First-principles data

Task: estimate the scalar-relativistic r2SCAN result for a free pair of neutral fluorine and iron atoms (lowest of the calculated electronic states).
Answer: HOMO energy at 0.4 Å -5.05 eV, HOMO energy at 0.45 Å -4.90 eV, HOMO energy at 0.5 Å -4.93 eV, HOMO energy at 0.6 Å -4.89 eV, HOMO energy at 0.7 Å -4.71 eV and HOMO energy at 0.8 Å -4.42 eV

Task: estimate the PBE0-D3(BJ)/SMD//B3LYP-D4 with no outer waters and a literature proton hydration energy result for the loss of H⁺ and H2O from [Pb(OH)(H2O)4]⁺ to give [Pb(OH)2(H2O)2] in water (remark: the same calculation in ωB97M-V/SMD missed its lab check; the method's mean absolute error on like measurements is 4.1 log units).
Answer: pK_a at 25 °C 9.7

Q: What does HSE06 (partly with r2SCAN force constants) + T-matrix and Boltzmann transport give for interstitial H in wurtzite AlN (space group P63mc) (charge -1, no free-carrier scattering, averaged over directions) (remark: the same calculation in r2SCAN missed its lab check on dopants that give free carriers; the defect's scattering is probably a little low)?
A: The concentration of defects at which the phonon thermal conductivity at 300 K falls by 10% is 3.3e+19 per cm³ and the concentration of defects at which the phonon thermal conductivity at 300 K falls by 50% is 4.6e+20 per cm³.

Task: estimate the DD-RSH-CAM result for substitutional La on the Ba site (La_Ba) in tetragonal BaTiO3 (remark: the perfect host is probably unstable at 0 K; a further charge may be stable; this method missed its lab check).
Answer: highest stable charge state 1 e and minimum stable charge state 0.00 e

Q: What does DD-PBE0 give for chlorine substituting for oxygen in amorphous InGaZnO4 with a low density of 5.24 g/cm³ (O site with Ga–O = 1.82 Å, Zn–O = 1.90 Å and In–O = 2.11 Å before defect formation) (remark: a learned potential made the glass; not checked against measurements; one site in one model; the ion has left its site, so it's more like an interstitial near a neutral vacancy)?
A: The E_c − ε(+/−) is 0.32 eV.

Task: estimate the a collision-limit estimate on r2SCAN-D4//PBE0-D3(BJ) result for the gas-phase reaction TiF2 → TiF + F (remark: not checked against measurements).
Answer: upper bound on log10(k∞/s⁻¹) at 200 °C -52.5, upper bound on log10(k∞/s⁻¹) at 300 °C -40.5 and upper bound on log10(k∞/s⁻¹) at 400 °C -32.1

Task: estimate the optB88-vdW//rev-vdW-DF2 result for the reaction Rh(MeCp)(chd)(g) + 24 HCOOH(g) → Rh(s) + 36 CO(g) + 39/2 H2(g) + 12 H2O(g) (chd: 1,3-cyclohexadiene) (remark: this method missed its lab check, putting depositions too far uphill).
Answer: ΔE_rxn (electronic) 35.91 eV, ΔG at 200 °C with each gas at 1 bar 1.05 eV, ΔG at 300 °C with each gas at 1 bar -4.97 eV and ΔG at 400 °C with each gas at 1 bar -11.00 eV

Task: estimate the rev-vdW-DF2//r2SCAN+rVV10 result for HCOOH adsorbed on Si(100)-(2×1), with one H on each dimer atom (coverage 0.85 per nm², intact) (remark: not checked against measurements; at best metastable, as a reacted form is lower in r2SCAN+rVV10).
Answer: binding energy to the surface (negative if bound) -0.28 eV

Task: estimate the DFT (r2SCAN) result for the complex formed by antisite As on the Ga sublattice and a vacancy on the Ga sublattice (As_Ga–V_Ga) in GaAs (lowest-energy structure taken separately for each charge).
Answer: P_min (q = 0), lowest principal value of the elastic dipole tensor P_ij (P > 0 for expansion) -9.9 eV, P_2 (q = 0), elastic dipole tensor eigenvalue with P_1 ≤ P_2 ≤ P_3 (positive for expansion) -4.4 eV and maximum eigenvalue of the elastic dipole tensor P_ij for q = 0 (positive = expansive) -2.9 eV

Task: estimate the r2SCAN+rVV10 result for magnesium-doped Hf0.5Zr0.5O2, monoclinic P21/c polymorph, 6.25% cation-site substitution, 3.12% of O sites vacant as compensation (in-plane lattice fixed to the polar phase's (001) plane at 0% biaxial strain, most stable orientation of this phase, one Hf15Zr15Mg2O62 special quasirandom structure).
Answer: mean Z* of Mg 2.25 e, mean Z* of Hf 5.10 e, mean Z* of Zr 5.17 e and mean Z* of O -2.56 e

Task: estimate the DFT (r2SCAN) result for Ag segregated at the Σ9 (221)[1-10] symmetric tilt grain boundary in fcc Cu (on the most open Cu site of the GB, 1 solute/0.77 nm²) (remark: this method missed its lab check).
Answer: segregation energy relative to a substitutional site in bulk Cu (negative = favorable segregation) -0.24 eV

Q: What does DFT (r2SCAN) give for a free-standing 0.45 nm thick (112) film of NbAs (space group I41md) (4 atomic planes, top and bottom surfaces differ, upper one terminated by Nb)?
A: The smeared DOS at E_F (Fermi level inside the gap) is 0.0155 states/(eV atom).

Task: estimate the r2SCAN ΔSCF on r2SCAN+rVV10 geometries result for an N atom (in C5H15N2Si; bonded to 2 C and Si, and to W of the surface) of reacted SiMe2(NMe2)2 (split into C5H15N2Si (on W) and CH3 (on W)) on bare W(110) (coverage 0.88 per nm²) (remark: its lab check passed, but had no case like this; other products may be lower).
Answer: binding energy of the N 1s photoemission line (zero at the Fermi level, calibrated using one measured line) 398.97 eV

Q: What does BEEF-vdW on rescaled rev-vdW-DF2 geometries give for Al-terminated γ-TiAl(110) with one Al atom replaced by C at a depth of 2.7 Å (Miller indices refer to the four-atom cell, C relaxes away from the lattice site) (remark: the same calculation in rev-vdW-DF2 missed its lab check on pure metals; metastable, as a structure with a displaced host atom lies over 1 eV lower)?
A: The ΔE for host + CH4(g) → host with C in place of one Al + 2 H2(g) + Al(s) is 3.16 eV and the energy change on moving the impurity to this site from an equivalent site 5.5 Å below the surface is -0.18 eV.

Q: What does optB88-vdW on rev-vdW-DF2 geometries give for an ordered monolayer of the sulfonic acid C18H38O3S (R-SO3H → RSO3* + H*, R = octadecyl, H* on a surface anion) on bare monoclinic ZrO2(-111) (2.25 molecules per nm², 1 per cell) (remark: not checked against measurements)?
A: The per-molecule reaction energy ΔE_r (from the uncoated surface and gaseous reactant, ΔE_r < 0 favorable) is -5.14 eV.

Q: What does r2SCAN-D4//ωB97X-D3(BJ) give for the gas-phase dissociative ionization e⁻ + BMe(NMe2) → BMe + NMe2⁺ + 2 e⁻ (remark: not checked against measurements; a ground state's spin is unsure; the ion is taken intact, though it has a lower isomer)?
A: The thermodynamic energy threshold E_thr at 0 K is 12.94 eV.

Q: What does B2GP-PLYP-D3(BJ)//ωB97X-D3(BJ) give for the gas-phase dissociative ionization e⁻ + Hf(CH2Ph)Cl3 → HfCl3⁺ + CH2Ph + 2 e⁻ (remark: not checked against measurements; spin-contaminated)?
A: The thermodynamic energy threshold E_thr at 0 K is 11.03 eV.

Q: What does r2SCAN+rVV10 give for one H2 molecule in organosilicate glass (SiCOH) with two methyl groups to three Si (modelled as Si27C18O45H54) (at one cell's lowest site, centred 2.87 Å from the nearest atom of the undisturbed glass, closest contact H to H 2.73 Å) (remark: not checked against measurements; the glass is a bond-switching model)?
A: The solution energy (relative to the free gas, negative if bound) is -0.11 eV and the zero-point vibrational energy (ZPVE) correction to the solution energy is 0.05 eV.

Q: What does DFT (r2SCAN) give for an In atom (bonded to 6 O; 3.05 Å from the defect) at interstitial H (charge -1; as H on metal; nearest metals In at 1.8 Å, Zn at 2.1 Å, In at 2.6 Å, Zn at 2.8 Å and In at 3.0 Å) in amorphous phase of In-Ga-Zn-O with 4:1:1 cation stoichiometry (remark: such values missed their lab check, which had only other elements; a learned potential made the glass; usually not the lowest form at this charge)?
A: The ¹¹⁵In nuclear quadrupole coupling constant (C_Q) is -163 MHz and the quadrupolar asymmetry parameter η_Q is 0.70.

Q: What does ωB97M-V/C-PCM//B3LYP-D4 with no outer waters give for the aqueous equilibrium [In(C3H2O4)(H2O)4]⁺ + C3H2O4²⁻ ⇌ [In(C3H2O4)2(H2O)2]⁻ + 2 H2O (ligand, in any protonation state: malonate) (remark: the same calculation in ωB97M-V/SMD missed its lab check; a structure keeps a stray imaginary mode)?
A: The log stability constant (log₁₀ K) at 25 °C is 28.6.

Q: What does DFT (r2SCAN) give for O vacancy decorated with 2 H atoms near the amorphous Al2O3/amorphous InGaZn4O7 interface (z = 0.1 Å into amorphous Al2O3, with z = 0 at interface 1) (remark: one site in one model; a nearby site is lower; a lower state of another sort isn't counted; a lower structure may be missing; the passivant doesn't stay bonded at the defect; not checked against measurements)?
A: The ΔE_pass relative to H2 molecules, E_F at mid-gap of a-InGaZn4O7 (negative = exothermic) is -1.10 eV.

Task: estimate the rev-vdW-DF2 result for Hf in place of one Pd atom 2.3 Å below the Pd(111) surface.
Answer: height of the hafnium atom over the uppermost atoms of the pristine surface -2.15 angstrom, Hf offset from the lattice site 0.11 angstrom, distance between Hf and the closest Pd atom 2.73 angstrom, Bader net atomic charge Q(Hf) 1.73 e and largest atomic displacement in the host lattice 0.06 angstrom

Task: estimate the r2SCAN+rVV10 result for an O atom (bonded to C and Al, and to Si of the surface) of intact adsorbed AlMe2(OiPr) on SiO2 (amorphous, dried, strained and exposed Si, free OH: 1.4/nm²) (adsorbed at an areal density of 0.69/nm²) (remark: one small patch, and a learned potential made the glass; the surface is metastable, as it has a lower form; at best metastable, as a reacted form is lower).
Answer: d(O–C) 1.50 angstrom, d(O–Al) 1.88 angstrom, length of the O-Si bond to the substrate 1.76 angstrom and perpendicular height above the outermost heavy atom of the adsorbate-free substrate 0.4 angstrom

Task: estimate the DD-r2SCAN result for substitutional Au on the Hf site (Au_Hf) in monoclinic HfO2 (spin magnetic moments of 1 and 0 μB in charge states -2 and -3, respectively) (remark: it has rearranged away from the named sites; the carrier changes its orbital on the way; one vibration describes it poorly; the host also self-traps holes; from an extrapolated curve; such barriers missed their lab check, and real ones can be far lower).
Answer: classical barrier to hole trapping by the defect in charge state -3, from configuration-coordinate curves 0.31 eV